DFT results

formula & symmetry & method & formation energy per atom [eV per atom] & expt. \\
\hline
Al$_{2}$In$_{2}$Sb$_{3}$N & No. 35 & DFT-LDA & -0.09 & - \\
Hf2Te2H3F & Fmmm & PET-MAD-S 1.6 (machine-learned potential) & -0.76 & - \\
indium monotelluride & No. 225 & r²SCAN+SOC & -0.39 & InTe (I4/mcm): formation enthalpy = -17.2 kcal/mol (298 K) \\
hafnium tetrachloride & No. 13 & PBE+D3(BJ) & -1.96 & formation enthalpy = -991.6 kJ/mol, or -2.055 eV/atom \\